Calculated properties

When C on B's site next to Mg on B's site in h-BN in P63/mmc (at the measured lattice, charge +1, spin 1/2, about C1 symmetry, nucleus: B with 3 N at 1.42 to 1.44 Å, 1.42 Å from the atom with the most spin) is calculated with DFT-HSE06 (remark: in a test radical the isotropic part was over 25% off the all-electron value), the a_iso(¹¹B) is -15.9 MHz and the axial part b of the boron-11 hyperfine tensor (where A∥ = a + 2b) is 3.61 MHz.